DFT results

HISS run on N₂ interstitial in amorphous InGaZnO₄ with a low mass density of 5.53 g cm⁻³, next to a void, where at charge 0 it settles as molecular N₂, both N atoms lacking metal bonds, Fermi level at the bottom of the conduction band, N₂ gas as the reference state (remark: a learned potential made the glass; not checked against measurements; without dispersion; one site in one model) finished: formation energy (charge 0) = 0.73 eV